{"formula": "amorphous SiO2 with 4.1 OH per nm²", "case": "reaction C2H2N3* + H2 → triazole + H* at a full inhibitor layer of 1,2,4-triazole (bound by triazole + OH* → C2H2N3* + H2O; 3.4 per nm²), 1.45 nm² cell", "xc": "ωB97M-V//r²SCAN+rVV10", "remark": "r2SCAN+rVV10 missed its lab check on layers' densities and losses; one patch of a glass that a learned potential made; the slab has a lower form", "Ea from the adsorbed state [eV]": 1.56, "transition-state energy referenced to the reactants at infinite separation [eV]": 1.47, "energy of the adsorbed products relative to the separated reactants [eV]": 0.01, "ΔE_rxn (separated reactants → separated products) [eV]": 0.78, "byproduct desorption energy, E_des [eV]": 0.77}
{"formula": "H-covered Si(001)-(2×1) with unrebonded SB step edges, apart from the reacting sites", "case": "reaction Si2H5* + H* → SiH2* + SiH4(g) (elimination from an adsorbed fragment; the group's SiH3 leaves with the other site's H) at two neighbouring atoms of a step's edge (Si-Si2H5 and Si-H), 4.73 nm² cell", "xc": "HSE06-D3(BJ)//r²SCAN+rVV10 with a CCSD(T) cluster correction", "remark": "not checked against measurements", "E_act [eV]": 2.85, "reverse barrier from the adsorbed products [eV]": 0.34}
{"formula": "β-Si3N4 (0001) surface with NH2 and NH densities of 6.0 and 6.0 nm⁻², respectively", "case": "reaction N-SiH2(NHtBu)* + NH3 → N-SiH2(NH2)* + tBuNH2 (co-reactant's ligand exchange; following N-H* + SiH2(NHtBu)2 → N-SiH2(NHtBu)* + tBuNH2; the grafted Si is bonded to one NH of the surface), 1.50 nm² cell", "xc": "rev-vdW-DF2//r²SCAN+rVV10", "remark": "r2SCAN+rVV10 missed its lab check on barriers", "activation barrier from the adsorbed state [eV]": 1.38, "apparent barrier referenced to separated reactants [eV]": 1.03, "reverse barrier from the adsorbed products [eV]": 1.46, "energetic span δE, max(Ej − Ei) with state j after state i, desorption included [eV]": 1.38}
{"formula": "hydroxylated m-HfO2(-111) (2.3 terminal OH nm⁻², 2.3 bridging OH nm⁻²)", "case": "reaction O-H* + O-Hf(C5H5)(NMe2)2* → (O)2Hf(C5H5)(NMe2)* + HNMe2 (later ligand exchange; following O-H* + HfCp(NMe2)3 → O-Hf(C5H5)(NMe2)2* + HNMe2; the grafted Hf is bonded to two O of the surface), 1.31 nm² cell", "xc": "ωB97M-V//r²SCAN+rVV10", "remark": "r2SCAN+rVV10 missed its lab check on barriers; a higher saddle may lie on the way", "E_act [eV]": 1.08, "reverse barrier from the adsorbed products [eV]": 0.68, "energetic span δE, max(Ej − Ei) with state j after state i, desorption included [eV]": 1.08}